Computed values

1. Hf2TiSe6 [No. 162], atomically thin sheet, layer count 2: DFT-LDA density of states within about 0.2 eV of the Fermi level 0.183 states/eV per atom
2. NiSiO3 [No. 15], (001) face, slab thickness = 9.7 Å: PBEsol+DMFT largest lasting moment of a d shell in the paramagnet 1.907 μB, largest instantaneous moment of a d shell 1.932 μB